Simulation summary

When BaHfWN4 (P21/m, #11) is calculated with PBEsol, the E_form is -1.01 eV/atom. We ran MS-PBEl on Sn2Pb3Se5S (C2/m, #12) (remark: doubtful: it includes the strain energy of another functional's geometry) and found that its E_form is -0.35 eV/atom. We ran PBEsol on a two-dimensional (2D) nanosheet of Zr3VS8 (R-3m, #166) (1L) (remark: doubtful: it includes the strain energy of another functional's geometry) and found that its E_form is -1.33 eV/atom. When In2AlGaSe3Te (Pm, #6) is calculated with rev-vdW-DF2, the E_form is -0.50 eV/atom. When Au3Ag3Al2 (P-62m, #189) is calculated with LDA (remark: doubtful: it includes the strain energy of another functional's geometry), the E_form is -0.25 eV/atom. When CdHg3Se3S (R3m) is calculated with mBEEF, the E_form is -0.32 eV/atom. When Hf5S8Se2 (C2/m, #12) is calculated with LDA (remark: doubtful: it includes the strain energy of another functional's geometry), the E_form is -1.61 eV/atom. When Cr2AlInSe6 (Cm, #8) is calculated with MS-B86bl (remark: doubtful: it includes the strain energy of another functional's geometry), the E_form is -0.62 eV/atom. When InAl2As2Sb (I-4m2, #119) is calculated with PBEsol, the E_form is -0.23 eV/atom. We ran SevenNet-l3i5 (machine-learned potential) on Ta4NbAu (Amm2, #38) and found that its E_form is 0.01 eV/atom. When Y2GeCl2 (P-3m1, #164) is calculated with rVV10, the E_form is -1.78 eV/atom. When Zr5AgSn3 (P63/mcm, #193) is calculated with PBEsol, the E_form is -0.58 eV/atom. We ran LDA on TiSn3S8 (P2/m) (remark: doubtful: it includes the strain energy of another functional's geometry) and found that its E_form is -0.73 eV/atom. When Sn4Si4CGe7 (Cm, #8) is calculated with HSE06, the E_form is 0.22 eV/atom. We ran PET-OMat-S (machine-learned potential) on Mg12Zn2AlGa (P4/mmm) and found that its E_form is -0.03 eV/atom. When Ca2CrNbO6 (P21/c, #14) is calculated with r2SCAN+rVV10 (remark: not the ground state; doubtful: it includes the strain energy of another functional's geometry), the E_form is -3.13 eV/atom. When Ti2InN (R3m, #160) is calculated with vdW-DF3-opt1 (remark: doubtful: it includes the strain energy of another functional's geometry), the E_form is -1.22 eV/atom. When CuAgAu2Ga4O8 (C2/m, #12) is calculated with PBEsol, the E_form is -1.28 eV/atom. When AgAl3AsPTe2 (I212121, #24) is calculated with r2SCAN, the E_form is -0.52 eV/atom. We ran PBEsol on PtPd3Bi8 (R-3, #148) and found that its E_form is -0.22 eV/atom. When In2Ga4Te3S3 (Cm) is calculated with PET-OMat-S+D3(BJ) (machine-learned potential), the E_form is -0.44 eV/atom. We ran HSE06 on RbMgBi (P4/nmm, #129) and found that its E_form is -0.57 eV/atom. When Ba2GaAsP (Pmmn, #59) is calculated with rMS-RPBEl (remark: doubtful: it includes the strain energy of another functional's geometry), the E_form is -0.90 eV/atom. We ran LDA on a sheet of Cu2VS4 (P-42m) (1 layer) and found that its E_form is -0.55 eV/atom.